Computed values

r2SCAN predicts that a Si dangling bond (backed by three Si, a centre of the Pb family) with added F near the interface of SiO2 on Si0.75Ge0.25(110) strained to Si (0.8 Å into the Si0.75Ge0.25 from interface 2) (remark: one site in one model; shallow levels aren't counted; a lower structure may be missing) has a stable charge state across the Si$_{0.75}$Ge$_{0.25}$ band gap of 0.00 e.
HSE06 predicts that P on Si's site with added H near the interface of HfO2/SiO2 on Si0.75Ge0.25(001) strained to Si (3.1 Å into the Si$_{0.75}$Ge$_{0.25}$ from interface 1, its upper (001) face against SiO$_{2}$) (remark: one site in one model; shallow levels aren't counted; the passivant doesn't stay bonded at the defect) has a stable charge state across the Si$_{0.75}$Ge$_{0.25}$ band gap of 0.00 e.